HSE06 on r2SCAN+rVV10 geometries predicts that a vacuum-separated HfO₂ (001) slab containing 3 cation planes and constructed from the non-centrosymmetric orthorhombic structure (space group Pca2_1) (polar along c, both faces bare) (remark: this method missed its lab check; it may have no barrier to the lower form; only metastable; the k-mesh can miss a band edge) has an ionisation energy (from the bulk band edge, polarization's positive face) of 7.01 eV and an ionisation energy (from the bulk band edge, polarization's negative face) of 9.82 eV.